Ag3NaSe4Sn (P-43m) by MS1 (remark: doubtful) -> average electron effective mass 0.28 m_0
Cd3SSeTe (P3m1) by WC -> near-Fermi-level density of states (DOS, window half-width ≈ 0.2 eV) 0.206 states/eV per atom
AuBaFSe (P4/nmm) by SG4 -> atomic volume 21.1 Å^3/atom
AgAlP2SSe5 (P1) by DFT-LDA -> hole effective mass (harmonic mean over directions) 0.505 m_0